Simulation summary

low-density amorphous InGaZnO4 (5.53 g/cm³), Zn atom (bonded to 4 O; 2.53 Å from the defect) at interstitial H (charge -1; as a hydroxyl; nearest metals Ga at 2.4 Å, Ga at 2.5 Å, Zn at 2.5 Å, Zn at 2.7 Å and In at 2.9 Å) / r²SCAN (remark: such values missed their lab check; a learned potential made the glass; metals trap two of the electrons, and in HSE06 such forms are almost never as stable as charge +1; includes a lasting rearrangement of the glass) / ⁶⁷Zn quadrupole coupling C_Q (eQV_zz/h) 17.3 MHz / ηQ 0.67
EtSH adsorbed on chlorinated rutile TiO2(110), with 2.6 terminal Cl and 2.6 bridging Cl per nm², intact molecule, surface coverage 0.87 nm^-2 / r2SCAN+rVV10 (remark: not checked against measurements; depends on the slab's thickness) / adsorption energy E_ads (negative = exothermic) -1.29 eV
RuAl (Pm-3m, No. 221), unsupported (110) film with a thickness of 0.63 nm, made, 3 atomic planes, ordered array of 7.9 O adatoms per nm² on the upper surface / RPBE on rescaled r2SCAN geometries (remark: functionals differ widely on its moments) / maximum atomic magnetic moment 0.00 Bohr magnetons
OH on Rh(111) with 7.9 preadsorbed O atoms per nm², slab area 1.01 × 10⁻¹⁴ cm² per cell / rev-vdW-DF2 (remark: the layer rearranges into a higher form than its reference, and a lower one may exist; the search may have missed a lower arrangement of the layer) / shortest O–Rh bond length between adsorbate and surface 2.09 Å / d(O–H) in the adsorbate 0.98 Å
a-HfO2 slab with 6.7 surface OH per nm², reaction C4H9S* + H2 → BuSH + H* at a full inhibitor layer of butanethiol (bound by BuSH + OH* → C4H9S* + H2O; 3.3 per nm²), 1.19 nm² slab cell, gas phase at 10 Pa / transition-state theory on ωB97M-V//r2SCAN+rVV10 (remark: r2SCAN+rVV10 missed its lab check on layers' densities and losses; one patch of a glass that a learned potential made) / log10 of the net rate per site in s⁻¹ at 150 °C, for this reaction in the absence of competing ones -19.7 / log10 of the net rate per site in s⁻¹ at 250 °C, for this reaction in the absence of competing ones -15.4 / log10 of the net rate per site in s⁻¹ at 350 °C, for this reaction in the absence of competing ones -12.5 / log10 of the net rate per site in s⁻¹ at 450 °C, for this reaction in the absence of competing ones -10.3
free-standing GaTe monolayer with Zn at the Ga site / r2SCAN+rVV10+SOC (remark: such values missed their lab check) / (+1/0) CTL above the VBM -0.21 eV / (+1/0) CTL below the CBM 1.92 eV / defect level ε(+1/0) with respect to the vacuum level -5.62 eV / (0/−1) CTL above the VBM 0.58 eV / (0/−1) CTL below the CBM 1.13 eV / defect level ε(0/-1) with respect to the vacuum level -4.83 eV
gaseous AlMe2(CF3), name: dimethyl(trifluoromethyl)aluminium / binary-encounter-Bethe (BEB) theory on Hartree-Fock orbitals with an ωB97M-V threshold (remark: not checked against measurements) / total electron-impact ionization cross section Q_ion(100 eV) 12.3 Å² / total electron-impact ionization cross section Q_ion(200 eV) 10.4 Å² / total electron-impact ionization cross section Q_ion(500 eV) 6.43 Å² / total electron-impact ionization cross section Q_ion(1000 eV) 3.99 Å²
tetragonal (P42/nmc) HfO2 with Yb on 18.8% of the cation sites and compensating vacancies on 4.69% of the O sites, stress-free, one quasi-random Hf26Yb6O61 cell / r2SCAN+rVV10 (remark: not checked against measurements; the tetragonal cell is distorted, and is tetragonal only on average; nearer to cubic than to tetragonal; 4f levels left out) / computed band-gap energy (counting any defect levels) 4.74 eV